## tetragonal Be1 Ge1 Sb2(110) surface (I-42d), 8.2-Å-thick slab
MS-B86bl results
E_vac − E_CBM: 4.55 eV